Computed values

When Fe3Rh2Al (space group P4/mmm) is calculated with DFT (r2SCAN), the calculated density is 8.68 g/cm³, the energy relative to competing phases is 1 meV atom⁻¹, the cohesive energy per atom is 5.24 eV atom⁻¹ and the DOS at EF is 0.32 per eV per atom.
When SnZnP2 (space group P-4m2) is calculated with r²SCAN+rVV10, the elongation of the equilibrium crystal habit is 1, the flatness of the equilibrium crystal habit is 1.12, the percentage of total facet area from the dominant form in the equilibrium morphology is 28 %, the mean surface energy of the equilibrium morphology is 0.99 J/m^2, the nanoparticle formation energy (size 5 nm) is -0.089 eV atom⁻¹ and the equilibrium morphology sphericity is 0.97.
When TlCuZn6Be6S14 (space group R3) is calculated with r²SCANh, the computed electronic band gap is 1.8 eV.
We ran r²SCAN+D4 on GeMoSi2Te3O2F16 (space group C2) and found that its magnetization M is 0.0 μB per atom.
When Cr3Si-type SnMo3 is calculated with DFT-PBEsol, the atomic volume is 16 Å^3/atom.
When IrMg2O4 (space group Imma) is calculated with DFT (r2SCAN), the calculated density is 6.56 g/cm³, the energy relative to competing phases is 77 meV atom⁻¹ and the cohesive energy per atom is 5.16 eV atom⁻¹.
We ran r²SCAN+rVV10 on the (11-20) surface of K3Cu(CN)4 (space group R3c) and found that its surface energy is 0.4 J/m^2.
When a (0001) slab of PdNb2S4 (space group R-3m) is calculated with r²SCAN+rVV10, the surface energy is 0.2 J/m^2.